Simulation summary

crystal; case; functional; remark; result
amorphous SiO2 with 4.1 OH/nm²; "reaction O-[C8H11O2Si]* + Ru(EtCp)2 → O-Ru(EtCp)* + [C8H11O2Si]EtCp (Ru(EtCp)2 = bis(ethylcyclopentadienyl)ruthenium) at a full inhibitor layer of trimethoxy(phenyl)silane (bound by SiPh(OMe)3 + H* → SiC8H11O2* + CH4O; 2.1 per nm²), 1.45 nm² cell"; optB88-vdW//r2SCAN+rVV10; "not checked against measurements; one patch of a glass that a learned potential made; the separated products may be too high; the slab has a lower form"; ΔE_rxn (separated reactants → separated products) 3.45 eV
a-InZnO (In:Zn = 1:3); O atom (bonded to 2 In and 2 Zn at 2.00 to 2.16 Å), defect-free, quenched sample 1; HSE06 on r2SCAN geometries; "such values missed their lab check; a learned potential made the glass"; C_Q (e²qQ/h) of ¹⁷O -1.45 MHz